Simulation summary

YTiCu6 in Pmm2 | HSE12s | density of states within about 0.4 eV of the Fermi level: 0.457 states/eV per atom
tetragonal intermetallic Y3ScIr4 in P4/mmm, neutral Sc vacancy, supercell size: 32 atoms | DFT (PBEsol) (remark: doubtful) | density of states within about 0.4 eV of the Fermi level: 0.377 states/eV per atom
Sn2GeS2Se4, Bi-on-Sn substitution in a sheet, 25% Bi-doped | r2SCAN meta-GGA (remark: doubtful) | work function: 6.10 eV
monoclinic Y2C3N6 in C2/m | DFT (PBEsol) | bulk modulus: 109 GPa
D019 Ti3In, Ca-on-In substitution, substituted fraction x = 1/6 | r2SCAN meta-GGA | density of states within about 0.4 eV of the Fermi level: 1.163 states/eV per atom
orthorhombic calcium indium oxide Ca7In3O2 in Cmmm, neutral In vacancy (next to 10 Ca and 2 In), supercell size: 24 atoms | r2SCAN meta-GGA (remark: doubtful: the average over energy may be far from the value at the Fermi level itself, and can even change the other way) | density of states within about 0.4 eV of the Fermi level: 0.387 states/eV per atom
cubic intermetallic ZrAg2In in Fm-3m | BEEF-vdW | density of states within about 0.2 eV of the Fermi level: 0.392 states/eV per atom | mean Fermi velocity: 6.168 10⁵ m/s
NbVNi6 in P-6m2 | r2SCAN+rVV10 | calculated band gap: 0.00 eV